{"compound": "CuPt-ordered GaP0.5As0.5", "space_group": "R3m, no. 160", "method": "DFT-PBE", "a-axis length [angstrom]": 3.980, "length of lattice vector c [angstrom]": 19.51, "mass per unit volume [g/cm^3]": 4.568, "mean nearest-neighbor separation [angstrom]": 2.413}
{"compound": "Ca2CuSbO4", "space_group": "P4/mmm, no. 123", "system": "P = 10 GPa", "method": "DFT-PBE", "V/N [Å³ per atom]": 12.7}
{"compound": "B2 ZrRu", "space_group": "Pm-3m", "system": "at 12 GPa", "method": "DFT-PBEsol", "near-Fermi-level density of states (DOS, window half-width ≈ 0.2 eV) [states/eV per atom]": 0.293, "average vF [10⁵ m/s]": 6.906, "isotropically averaged Drude plasma energy [eV]": 5.378, "direction-averaged ρλ [10⁻¹⁶ Ω m²]": 14.01}
{"compound": "sanmartinite (zinc tungstate)", "system": "biaxial ε∥ = -2%, (100) plane", "method": "DFT-PBE", "distance from W to its farthest first-shell neighbor [angstrom]": 2.140, "(100) out-of-plane strain [%]": 1.927}